Crystal; Space group; Functional; Remark; ΔH_mix relative to Fr3HF2 (P-3m1) and Fr3HBr2 (P-3m1) [meV per atom]
Fr6H2Br3F; Cm; DFT-PBEsol; -; 21.06
Fr3HBrF; C2/m; DFT-PBEsol; doubtful: the cell and its end members may not have kept one structure; 46.86